First-principles data

Formula & Case & Functional & Remark & Result \\
\hline
CO2 adsorbed on Mo(111) & - & optB88-vdW//rev-vdW-DF2 & the same calculation in rev-vdW-DF2 missed its lab check & surface binding energy of the adsorbate, E$_b$ (negative if bound) -2.03 eV; reaction energy to form it from the gases H$_2$O, CH$_4$ and H$_2$ -0.16 eV \\
MeOH adsorbed on W(110), with half a layer of O in threefold hollows (2×1) & coverage 0.88 per nm², intact & rev-vdW-DF2 & not checked against measurements & adsorption energy, negative when adsorption is favourable -0.82 eV \\
TiCl$_4$ on Si-terminated C54 TiSi$_2$(111) with 10.3 preadsorbed Cl atoms per nm² & 1.36 nm² cell & rev-vdW-DF2 & this method missed its lab check on clean surfaces; the surface itself rearranges; the layer rearranges into a lower form than its reference; it may split as it lands; may include a further rebuilding of the surface & surface binding energy of the adsorbate, E$_b$ (negative if bound) -0.44 eV \\
MoCl5 adsorbed on bare monoclinic HfO2(-111) & coverage 0.76 per nm², intact & RPBE-D3//r2SCAN+rVV10 & not checked against measurements; at best metastable, as a reacted form is lower in r2SCAN+rVV10 & adsorption energy, negative when adsorption is favourable -2.89 eV \\
Si(nPr)(OMe)3 adsorbed on Si0.5Ge0.5(100)-(2×1), with one H on each dimer atom & coverage 0.41 per nm², intact & r2SCAN+rVV10 & not checked against measurements; one random arrangement of the alloy & adsorption energy, negative when adsorption is favourable -0.50 eV \\
adsorbed SiH$_3$Cl on alpha-quartz SiO$_2$(0001), 9.7 geminal SiOH/nm² & coverage 0.70 per nm², intact & r2SCAN+rVV10 in VASP & this method missed its lab check & adsorption energy, negative when adsorption is favourable -0.32 eV \\
IrF$_4$ on Ir(211) & - & r2SCAN+rVV10//rev-vdW-DF2 & the same calculation in rev-vdW-DF2 missed its lab check; some starts fell apart, so it may be short-lived & surface binding energy of the adsorbate, E$_b$ (negative if bound) -3.53 eV; formation energy E$_f$ with respect to solid iridium and gaseous HF and H$_2$ 1.09 eV \\
HBr adsorbed on Si(100)-(2×1), with one F on each dimer atom & coverage 0.85 per nm², intact & RPBE-D3//r2SCAN+rVV10 & not checked against measurements & adsorption energy, negative when adsorption is favourable -0.15 eV \\